DFT results

L12 CrPd₃ [Pm-3m] by r²SCAN (remark: not the ground state) => D(E) averaged from about 0.2 eV below to about 0.2 eV above EF 1.338 states/eV per atom, avg. Fermi velocity vF 2.584 10⁵ m/s, spin polarisation near the Fermi level 50.20 %, maximum local spin moment 3.443 Bohr magnetons
oxygen difluoride (OF₂) [I4₁/amd] by PET-OMat-S+D3(BJ) (machine-learned potential) => lowest ω_opt(Γ) (< 0 if imaginary) -32.26 cm⁻¹